When HfTi3C3N (R3m) is calculated with r²SCAN, the DOS within ~0.4 eV of E_F is 0.181 states/eV per atom.
When a Ti dopant on a Zr site in Ge₂Pd₃Zr (Pmc2₁) (1 in 4) is calculated with GGA-PBEsol, the substitution energy E_sub is 0.56 eV.
We ran HSE on the (010) surface of Ga2SSeTe (Cc) (10.3 Å film) and found that its ionisation energy is 5.82 eV.
We ran OFR2 on Hf₅SSe₉ (Cm) and found that its hole effective mass (harmonic mean over directions) is 0.582 m_e.